Crystal; Symmetry; Case; Method; Computed energy gap [eV]
Al₃As₂Sb; #20; -; PBEsol+D3; 1.24
CaPdF₆; #148; under biaxial strain of -1% in the (0001) plane; HSE06@PBE; 4.50
InGe₂TaO₆; #123; -; HSE06@PBE; 2.11
HfSiC₂; #186; -; DFT-PBE; 1.06
Zr₂TaNbN₄; #187; under biaxial strain of +1.5% in the (112̄0) plane; DFT-PBE; 0.00
BaSrNbZrO₆; #47; keeping the BaSrNbTiO₆ lattice; DFT-PBEsol; 0.00
W2S3Se; -; sheet, -1% biaxial strain in its plane; DFT-HSE06; 2.39
Ca2F3Cl; R3m; at 2 GPa; GLLB-SC; 10.63